Calculated properties

[diffusion Monte Carlo on cohesion (with LDA's fixed nodes)] BeIn₂S₄ (I-42m): cohesive energy E_coh from diffusion quantum Monte Carlo = 3.85 eV atom⁻¹
[diffusion Monte Carlo on cohesion (with LDA's fixed nodes)] MgSiO₃ ilmenite: cohesive energy E_coh from diffusion quantum Monte Carlo = 5.93 eV atom⁻¹